DFT results

monoclinic Pd8GaBi2 [C2/m, no. 12] by r2SCAN => Bader partial charge averaged over Pd sites -0.23 e, Bader partial charge averaged over Ga sites 0.69 e, Bader partial charge averaged over Bi sites 0.58 e
monoclinic C6H15NO8 [P2_1, no. 4] by r2SCAN+rVV10 => Bader partial charge averaged over C sites 0.89 e, Bader partial charge averaged over H sites 0.38 e, Bader partial charge averaged over O sites -1.24 e, Bader partial charge averaged over N sites -1.16 e
tetragonal Pd2InBi [P4/mmm, no. 123] by r2SCAN => Bader partial charge averaged over Pd sites -0.48 e, Bader partial charge averaged over In sites 0.70 e, Bader partial charge averaged over Bi sites 0.27 e
tetragonal LaNiRhB2C [I-4m2, no. 119] by r2SCAN => Bader partial charge averaged over La sites 1.70 e, Bader partial charge averaged over Ni sites -0.05 e, Bader partial charge averaged over Rh sites -0.52 e, Bader partial charge averaged over B sites 0.62 e, Bader partial charge averaged over C sites -2.37 e
tetragonal Y2Ir5AlB2 [P4/mbm, no. 127] by r2SCAN => Bader partial charge averaged over Y sites 1.73 e, Bader partial charge averaged over Ir sites -1.10 e, Bader partial charge averaged over Al sites 2.04 e, Bader partial charge averaged over B sites 0.01 e
La2TeI2 [R-3m] by r2SCAN+rVV10 => Bader partial charge averaged over La sites 1.53 e, Bader partial charge averaged over Te sites -1.61 e, Bader partial charge averaged over I sites -0.72 e
Ca2NiIr4P3 [P-4m2] by r2SCAN => Bader partial charge averaged over Ca sites 1.41 e, Bader partial charge averaged over Ni sites 0.14 e, Bader partial charge averaged over Ir sites -0.62 e, Bader partial charge averaged over P sites -0.16 e
cubic ordered In0.75Al1.25O3 [Ia-3d, no. 230] by r2SCAN => Bader partial charge averaged over In sites 2.01 e, Bader partial charge averaged over Al sites 2.57 e, Bader partial charge averaged over O sites -1.57 e